{"formula": "cubic Pb3MgSe4", "sg": "Pm-3m", "xc": "PET-OMAD-S (machine-learned potential)", "remark": "doubtful: the cell and its end members may not have kept one structure", "excess enthalpy over a mechanical mixture of Fm-3m PbSe and Fm-3m MgSe [meV per atom]": 75.74}